First-principles data

SrCa$_2$Te$_3$ (Immm, #71), Te monovacancy (V$_\text{Te}$), Wyckoff position 4j (0.5, 0, 0.17)
functional: r2SCAN+rVV10 with HSE06 band edges
remark: further charges may be stable
(2+/+) level relative to the valence band maximum: 1.09 eV
(2+/+) level's depth below the conduction band minimum: 1.24 eV
(+/0) level relative to the valence band maximum: 2.00 eV
(+/0) level's depth below the conduction band minimum: 0.33 eV

BaTiF6 (R-3m), Ga on Ti's site
functional: r2SCAN with HSE06 band edges
remark: further charges may be stable
(0/-) level relative to the valence band maximum: 2.62 eV
(0/-) level's depth below the conduction band minimum: 4.10 eV

anti-Ruddlesden-Popper Ca$_4$Sb$_2$O (I4/mmm, #139), O monovacancy (V$_\text{O}$)
functional: HSE06
remark: further charges may be stable
(+/0) level relative to the valence band maximum: 1.02 eV
(+/0) level's depth below the conduction band minimum: 0.52 eV

wurtzite AlN, complex of Si on the Al site and Ca on the Al site (Si$_\text{Al}$–Ca$_\text{Al}$)
functional: PBE0
(2+/+) level relative to the valence band maximum: 0.41 eV
(+/0) level relative to the valence band maximum: 1.06 eV

cubic Sc2O3 (Ia-3), vacancy of O next to a vacancy of O
functional: r²SCAN
(4+/3+) level relative to the valence band maximum: 2.23 eV
(3+/2+) level relative to the valence band maximum: 2.46 eV
(2+/+) level relative to the valence band maximum: 2.95 eV
(+/0) level relative to the valence band maximum: 3.65 eV
(0/-) level relative to the valence band maximum: 4.35 eV

Lu$_3$B$_5$O$_{12}$ (Pmna, #53), H in an interstitial position (H$_\text{i}$)
functional: r2SCAN with HSE06 band edges
(+/-) level relative to the valence band maximum: 5.02 eV
(+/-) level's depth below the conduction band minimum: 2.15 eV

monoclinic ZrO$_2$ (P2$_1$/c, #14), complex of N on the O site and Ge on the Zr site (N$_\text{O}$–Ge$_\text{Zr}$)
functional: r²SCAN
remark: the host may rearrange around Ge_Zr–N_O(+7); Ge_Zr–N_O(+7) may not be converged; Ge_Zr–N_O(+5) has rearranged away from the named sites
(7+/5+) level relative to the valence band maximum: -0.44 eV

rock-salt SrS (Fm$\bar{3}$m, #225), H in an interstitial position (H$_\text{i}$)
functional: HSE06
(+/-) level relative to the valence band maximum: 2.24 eV
(+/-) level's depth below the conduction band minimum: 1.20 eV